[MACE-MPA-0 (machine-learned potential)] Sb4PO4Cl in C2/m, monoclinic: Voigt–Reuss–Hill shear modulus = 13.66 GPa, polycrystalline Young's modulus (Hill) = 35.49 GPa, frequency of the highest optical mode at Γ in the computed cell = 512.8 1/cm
[GGA-PBEsol] FeSi-type OsSi in P2_13, cubic, neutral silicon monovacancy, 32-atom simulation cell (remark: doubtful): total spin moment ms of the cell = 0.438 μB, highest spin magnetic moment among all atomic sites = 0.113 μB
[PET-MAD-S 1.6 (machine-learned potential)] Bi2Ca (001) surface in Cmcm, orthorhombic, film thickness 11.3 Å: surface formation energy = 0.54 J/m^2
[GGA-PBE] GaAlAsSb in Pm, monoclinic: D_calc = 4.532 g/cm3, mean distance to the closest neighbouring atom = 2.542 angstrom, lattice parameter a = 7.327 angstrom, b-axis length = 4.239 angstrom, unit cell dimension c = 7.337 angstrom, lattice parameter β (conventional cell) = 109.3 °
[r2SCAN+rVV10] FeCoB2 in Amm2, (010) surface, 4.3 Å film (remark: doubtful: it includes the strain energy of another functional's geometry): surface formation energy = 3.39 J/m^2
[r²SCAN] MoTaN in P4/nmm, tetragonal, carbon at the nitrogen position, 1 in every 8 substituted: electronic DOS in a window of about ±0.4 eV centered on the Fermi energy = 0.247 states/eV per atom
[r2SCAN+D3(BJ)] MoWSe4 in P-3m1, trigonal, neutral hydrogen interstitial, 36-atom cell, μi = μi(pure element) (remark: doubtful): E_form = 1.29 eV
[GW (G₀W₀@PBEsol)] LiNaH2 in P4/mmm, tetragonal: calculated electronic band gap = 5.64 eV
[GGA-PBE] PtKCsCl3Br3 (11-20) surface in R3m, rhombohedral, film thickness 11.2 Å: conduction band minimum below the vacuum level = 4.94 eV
[PET-OMat-S (machine-learned potential)] Ag2LiNaCl4 in Pmm2, orthorhombic, neutral silver antisite on the lithium site, 32-atom cell, μi = μi(pure element): E_form = 2.62 eV
[TPSS] BiS2 (001) surface in C2/m, monoclinic, film thickness 13.2 Å: conduction band minimum below the vacuum level = 3.66 eV
[GGA-PBEsol] Mn2SSe in C2/m, monoclinic, +3.6% in-plane biaxial strain, (11-20)-oriented (pseudocubic {110}) (remark: not the ground state): lattice parameter a = 6.426 angstrom, b-axis length = 3.513 angstrom, unit cell dimension c = 6.445 angstrom
[PET-MAD-S 1.6 (machine-learned potential)] Al2Ga2InAs5 in R3m, rhombohedral: lowest ω_opt(Γ) (< 0 if imaginary) = 39.18 1/cm
[r²SCAN] Nb2TaTiC4 in P4mm, tetragonal: lattice parameter a = 3.143 angstrom, unit cell dimension c = 8.880 angstrom
[GGA-PBEsol] Ti4Pt4SiGe3 in P-43m: direction-averaged hole mass mh (harmonic mean) = 0.672 m₀, Voigt–Reuss–Hill shear modulus = 66.69 GPa, polycrystalline Young's modulus (Hill) = 177.0 GPa, frequency of the highest optical mode at Γ in the computed cell = 339.0 1/cm, mixing enthalpy with respect to F-43m TiPtGe and F-43m TiPtSi = -1.104 meV/atom, isotropic Poisson ratio (VRH) = 0.327
[optB86b-vdW] IrNbTa2 (110) surface in Fm-3m, cubic, film thickness 9.0 Å: electronic DOS in a window of about ±0.2 eV centered on the Fermi energy = 0.793 states/eV per atom
[PET-OMat-S (machine-learned potential)] Sn2AuSb2 in Aea2, orthorhombic: atomic volume = 26.8 Å³ per atom
[HSE06@PBE] GaCa4LiAs4 (010) surface in Cm, monoclinic, film thickness 8.5 Å: calculated smallest direct gap = 1.001 eV
[LDA] Sc2InN3 in Immm, (001) surface, 9.6 Å film: conduction band minimum below the vacuum level = 3.46 eV
[GGA-PBE] AgLaO2 (11-20) surface in R-3m, rhombohedral, film thickness 3.8 Å: surface formation energy = 0.55 J/m^2
[PET-MAD-S 1.6+D3(BJ) (machine-learned potential)] Al2InGa3Sb6 in Cm: lowest ω_opt(Γ) (< 0 if imaginary) = 39.79 1/cm
[PBE+D3(BJ)] MoWS2Te2 in P3m1, trigonal, chlorine at the sulfur position (site 4 of 4), x_Cl = 25%: calculated HOMO-LUMO energy gap ΔEHL = 0.000 eV
[AM05] B2 NiAl in Pm-3m: electronic DOS in a window of about ±0.2 eV centered on the Fermi energy = 0.415 states/eV per atom, average electron speed at the Fermi level = 6.975 10⁵ m/s
[GGA-PBE] In4NP2As in R3m, rhombohedral, neutral indium monovacancy (next to 1 N), 32-atom cell, μi = μi(pure element) (remark: doubtful): E_form = 3.75 eV
[r²SCAN] SnGeS2Se2 in P2_1/m, monoclinic (remark: doubtful: it includes the strain energy of another functional's geometry): formation enthalpy = -0.29 eV per atom
[GGA-PBEsol] CsAuICl2 in Fmmm: mean nearest-neighbor distance dNN(I) = 2.777 angstrom
[LDA] ZrPI in P3m1, trigonal, freestanding sheet, 4L: cleavage energy = 0.48 J/m^2
[MACE-MPA-0 (machine-learned potential)] ZrSnGeSi3N8 in Pm: atomic volume = 12.8 Å³ per atom
[SevenNet-0 (machine-learned potential)] SnCuO2 in P4mm, tetragonal (remark: doubtful: it includes the strain energy of another functional's geometry): formation enthalpy = -0.89 eV per atom
[MACE-MPA-0 (machine-learned potential)] Bi2MgO6 in Pmn2_1, orthorhombic: Voigt–Reuss–Hill shear modulus = 50.60 GPa, polycrystalline Young's modulus (Hill) = 126.3 GPa, isotropic Poisson ratio (VRH) = 0.248, vL (polycrystal) = 4.617 km/s, polycrystalline shear wave velocity = 2.674 km/s, Debye temperature from elastic constants = 366.3 K
[GGA-PBE] Cu2Ni, slab cut parallel to the (010) plane, thickness: approx. 7 Å (remark: doubtful): electronic DOS in a window of about ±0.2 eV centered on the Fermi energy = 0.777 states/eV per atom
[LDA (VWN)] Au (111) surface in Fm-3m, cubic, film thickness 7.2 Å (remark: doubtful: it includes the strain energy of another functional's geometry): surface formation energy = 1.22 J/m^2 [experiment: Au (fcc, Fm-3m): mean surface energy = 1.4 J/m²]